DFT results

Q: What does r2SCAN on HSE06 geometries give for an Al(Si)-K(i) pair in quartz (SiO2) (P3221, no. 154) (charge +1, spin 1/2, about C1 symmetry, nucleus: K with 8 O at 2.42 to 3.09 Å, part of the defect, 3.24 Å from the atom with the most spin) (remark: HSE06, which gave the structure, may spread the hole too far)?
A: The quadrupole coupling eQVzz/h of ³⁹K is -5.97 MHz and the net spin on the atom (in its Voronoi cell) is -0.001 electrons.